DFT results

The reaction O-[C3H9Si]* + InCp → O-In* + [C3H9Si]C5H5 (InCp = (cyclopentadienyl)indium) at a full inhibitor layer of (dimethylamino)trimethylsilane (bound by SiMe3(NMe2) + H* → SiC3H9* + C2H7N; 2.8 per nm²), less one molecule per cell, on a-SiO2 with an OH site density of 4.1 sites/nm² (1.45 nm² cell) was studied in r2SCAN+rVV10 (remark: one patch of a glass that a learned potential made; the slab has a lower form), where its Bader partial charge on the reacting O atom in the transition-state structure equals -1.61 e, its Bader partial charge on the reacting Si atom in the transition-state structure equals 2.82 e, its Bader partial charge on the reacting In atom in the transition-state structure equals 0.74 e and its Bader partial charge on the reacting C atom in the transition-state structure equals -0.32 e.